First-principles data

compound, space group, case, theory, calculated band gap [eV]
orthorhombic C₆H₃I₃, "P2₁2₁2₁, no. 19", at 6 GPa, r²SCAN+D3(BJ), 2.68